[PBEsol on r2SCAN+rVV10 geometries] N(O) substitutional point defect at the 180° domain wall with (010) wall plane in FE orthorhombic Pca2_1 HfO₂, with the tetragonal pattern reversed and the polar layers in register, which is locally Pbca, at +1% biaxial strain across the polar axis, charge -1, defect at (0.25, 0.25, 0.25) of the non-polar parent's cell, 4-fold O site, one defect per 53 Å² of wall (remark: not checked against measurements; uncorrected for its images' field, which can attract the wall): defect–wall interaction energy, with attraction counted as positive = 0.018 eV, defect energy offset between the two domains, magnitude = 0.000 eV
[HSE06 (partly with r2SCAN force constants) + T-matrix and Boltzmann transport] 3C-SiC, substitutional indium impurity at the carbon site (In_C), q = +2, S = 3/2, without phonon–carrier scattering, n_def = 1×10²⁰ cm⁻³ (remark: the same calculation in r2SCAN missed its lab check on dopants that give free carriers; the defect's scattering is probably a little low; leaves out scattering by the defect's spin or reorientation; may not be converged in the phonon mesh; from a small supercell, whose images affect the defect strongly): lattice thermal conductivity at 300 K with defect scattering from force-constant changes only = 254 W/m·K
[harmonic transition-state theory on optB88-vdW//rev-vdW-DF2] CHNH* → CH* + NH* on Si-terminated PtSi(011) (b < a < c) (remark: the same calculation in rev-vdW-DF2 missed its lab check on barriers): log₁₀ of the forward rate constant kf (s⁻¹) at 200 °C = -7.5, log₁₀ of the forward rate constant kf (s⁻¹) at 300 °C = -3.9, log₁₀ of the forward rate constant kf (s⁻¹) at 400 °C = -1.4
[HSE06//r2SCAN+rVV10] hydroxylated (001)-oriented monoclinic HfO₂ with 7.6 bridging OH nm⁻², plus 0.9 adsorbed HCl nm⁻², reaction HCl(g) → HCl(surface, split or whole), cell area 1.05 nm² (remark: not checked against measurements): avg. reaction energy, zero to current coverage = -1.34 eV